[LAK on r2SCAN geometries] amorphous Ga-Zn oxide (Ga:Zn = 5:1), O atom (bonded to 2 Ga and 1 Zn; 3.00 Å from the defect) at an O vacancy (charge 0; the missing O was bonded to 2 Ga and 1 Zn; nearest metals Ga at 1.3 Å, Zn at 1.8 Å, Ga at 2.4 Å, Ga at 2.9 Å and Zn at 3.5 Å) (remark: such values missed their lab check; a learned potential made the glass): ¹⁷O NMR quadrupolar coupling parameter C_Q = 4.93 MHz
[HSE06 on r2SCAN geometries] amorphous multicomponent oxide with In, Ga and Zn cations in a mole ratio of 2:3:1, O atom (bonded to 3 Ga; 3.32 Å from the defect) at interstitial H (charge -1; as H on metal; nearest metals In at 1.7 Å, Zn at 2.7 Å, Zn at 2.9 Å, Ga at 3.3 Å and Ga at 3.8 Å) (remark: such values missed their lab check; a learned potential made the glass; usually not the lowest form at this charge; includes a lasting rearrangement of the glass): ¹⁷O NMR quadrupolar coupling parameter C_Q = 5.33 MHz
[LAK on r2SCAN geometries] a-InZnO (In:Zn = 1:2), O atom (bonded to 2 In and 2 Zn; 2.52 Å from the defect) at an O vacancy (charge +2; the missing O was bonded to 2 In and 2 Zn; nearest metals In at 2.2 Å, Zn at 2.2 Å, In at 2.3 Å, Zn at 2.8 Å and Zn at 3.4 Å) (remark: such values missed their lab check; a learned potential made the glass): ¹⁷O NMR quadrupolar coupling parameter C_Q = -2.49 MHz